First-principles data

Crystal & Symmetry & System & Theory & Remark & Result & experimental value \\
\hline
dhcp Al & - & neutral vacancy (site 2 of 2), supercell size: 48 atoms & LDA & doubtful & density of states within about 0.4 eV of the Fermi level 0.433 states/eV per atom & - \\
PbSi$_3$C$_3$Sn & - & neutral antisite silicon on the carbon sublattice (site 2 of 3) in a sheet, supercell size: 32 atoms & GGA-PBE & doubtful & density of states within about 0.4 eV of the Fermi level 0.174 states/eV per atom & - \\
α-Cr & - & neutral hydrogen interstitial defect, 32-atom supercell, referenced to the pure elements & PET-OMat-S (machine-learned potential) & - & defect formation energy 0.55 eV & - \\
HfTi3O8 & Immm & neutral Ti vacancy (site 1 of 2), 36-atom cell & GGA-PBEsol & doubtful: the moment doesn't fit the electron count, so bands are partly filled on this k-mesh & theoretical widest gap near the Fermi level 2.196 eV; theoretical gap between filled and empty levels 0.000 eV & - \\
Mg2Zn2SiGeS8 & C2/m & Al substituting for Zn, 1 in 4 & GGA-PBEsol & - & substitution energy -1.75 eV & - \\
Zn$_4$Se$_3$S & Cm, no. 8 & - & GGA-PBEsol & - & mean distance from Se to its 4 nearest neighbours 2.433 Å; mean distance from S to its 4 nearest neighbours 2.351 Å & - \\
NbTaP$_2$(11$\bar{2}$0) slab & P$\bar{6}$m2, no. 187 & film thickness 4.9 Å & GGA-PBE & - & work function 4.19 eV & - \\
PbSiC$_2$ & R3m, no. 160 & neutral lithium interstitial defect, 28-atom supercell, -1% in-plane biaxial strain, (0001)-oriented in the ordered crystal's frame & GGA-PBE & - & largest shift of a host atom 0.096 Å & - \\
Ga$_2$TeSe & R3m, no. 160 & freestanding sheet, 2 monolayers & PBE+D3(BJ) & doubtful & ionization energy 4.81 eV & - \\
cinnabar-type HgTe(10$\bar{1}$0) slab & - & film thickness 13.7 Å & r²SCAN & - & ionization energy 4.98 eV & HgTe (F-43m): ionisation energy = 5.5 eV (photoelectric threshold) \\
bcc Fe & Im-3m & - & GGA-PBEsol & - & density of states within about 0.4 eV of the Fermi level 0.934 states/eV per atom; spin polarisation near the Fermi level 34.63 %; largest spin moment on one atom 2.090 μB & ordered moment = 2.22 μB (bcc, for Fe, polarised neutron diffraction) \\
Cu & - & (0001) surface slab, thickness ≈ 13 Å, Ir substituted for the outermost Cu & LDA & - & work function 6.07 eV & - \\
GaNbO4 & C2/m & (001) surface, 18.9 Å film & r²SCAN & - & electron affinity 3.48 eV & - \\
MgO(110) slab & - & film thickness 7.5 Å & PBE+D3(BJ) & - & ionization energy 4.63 eV & MgO (Fm-3m): ionisation energy = 6.7 eV (MIES) \\
HfZr7C5N3 & Cm & - & r2SCAN+rVV10 & doubtful: it includes the strain energy of another functional's geometry & energy of formation -1.52 eV/atom & - \\
Mo$_3$Te$_2$Se$_4$ & - & freestanding sheet & PW91 & doubtful: it includes the strain energy of another functional's geometry & energy of mixing from MoTe2 and MoSe2 as such sheets 6.647 meV/atom & - \\
Bi$_2$O$_2$Se & I4/mmm, no. 139 & antimony substitutional on selenium, 1-in-5 replacement & WC & doubtful & net spin moment of the cell 0.921 μB; largest spin moment on one atom 0.328 μB & - \\
YScCu2 & P4/mmm & - & GGA-PBE & - & density 5.632 g/cm³; mean distance to the nearest neighbour 2.923 Å; mean distance from Y to its 8 nearest neighbours 2.923 Å; mean distance from Sc to its 8 nearest neighbours 2.923 Å & - \\
WNbS$_3$Se & P3m1, no. 156 & neutral sulfur vacancy (site 3 of 3), supercell size: 24 atoms & PBE+D3(BJ) & doubtful & density of states within about 0.4 eV of the Fermi level 0.428 states/eV per atom & - \\
Pd2GeSi & Pmn21 & - & GGA-PBEsol & - & density of states within about 0.2 eV of the Fermi level 0.288 states/eV per atom & - \\
SnCuNi$_2$ & Ama2, no. 40 & - & PET-OMat-S (machine-learned potential) & - & bulk modulus 148 GPa & - \\
rocksalt TiC & Fm$\bar{3}$m, no. 225 & neutral carbon vacancy, supercell size: 32 atoms & PW91 & - & density of states within about 0.4 eV of the Fermi level 0.233 states/eV per atom & - \\
L12 Fe3Pt & Pm-3m & (111) surface, 10.6 Å film & GGA-PBE & - & theoretical band gap 0.00 eV & - \\
Zn$_2$SO & P$\bar{4}$m2, no. 115 & - & AM05 & - & shear modulus (Hill average) 36.22 GPa; Young's modulus (Hill average) 96.95 GPa; energy of mixing from ZnO and ZnS in the F-43m structure 96.40 meV/atom; Poisson's ratio (Hill average) 0.338; longitudinal speed of sound in a polycrystal 5.525 km/s; transverse speed of sound in a polycrystal 2.731 km/s & - \\
TiHfO$_4$(100) slab & I$\bar{4}$m2, no. 119 & film thickness 7.8 Å & HSE & - & theoretical band gap 4.54 eV & TiHfO4 (orthorhombic, Pbcn): optical gap = 3.42 eV (film, annealed, indirect allowed transition, XPS Hf:Ti 0.38:0.62, optical absorption) \\
L10 CoNi & P4/mmm & (110) surface, 8.6 Å film & r²SCAN & - & work function 4.65 eV & - \\
WMoSTe3 & P3m1 & neutral S-on-W antisite, 24-atom cell, from the pure elements & LDA & doubtful: it includes the strain energy of another functional's geometry & defect formation energy 3.41 eV & - \\
Ga6As2PSb3 & P31m & - & PET-OMat-S (machine-learned potential) & - & volume 26.4 Å³/atom & - \\
Sn$_2$SiGeC$_4$ & P$\bar{4}$m2, no. 115 & neutral antisite tin on the silicon sublattice, supercell size: 32 atoms & GGA-PBEsol & - & mean outward shift of the defect site's first shell of neighbours 0.194 Å; largest shift of a host atom 0.198 Å & - \\
La$_4$As$_3$N & Pm$\bar{3}$m, no. 221 & - & MACE-MPA-0 (machine-learned potential) & - & energy of formation -1.28 eV/atom & - \\
hexagonal diamond Sn(10$\bar{1}$0) slab & P6$_3$/mmc, no. 194 & 11.9 Å film with H-terminated surfaces & GGA-PBE & - & work function 4.49 eV & - \\
C49 ZrSi$_2$(001) slab & - & film thickness 3.7 Å & PET-OMAD-S (machine-learned potential) & - & surface energy 1.74 J/m2 & - \\